ordered Cd0.5Zn0.5S0.5Se0.5 in P3m1, trigonal, +1% isotropic strain within the (0001) plane | Stillinger-Weber (force field) | lowest optical phonon at the zone centre (negative if imaginary): 93.31 cm⁻¹
beta-indium(II) selenide, -0.8% isotropic strain within the (0001) plane | PBE+D3(BJ) | lowest optical phonon at the zone centre (negative if imaginary): 12.73 cm⁻¹
SmLa in R-3m, rhombohedral | MACE-MPA-0 (machine-learned potential) | lowest optical phonon at the zone centre (negative if imaginary): 45.43 cm⁻¹
Ba3S2Se in P-6m2 | DFT (PBEsol) | lowest optical phonon at the zone centre (negative if imaginary): 53.16 cm⁻¹ | mean electronic relative permittivity: 5.208 | long-wavelength refractive index (mean over directions): 2.282 | birefringence (extraordinary less ordinary index): 0.071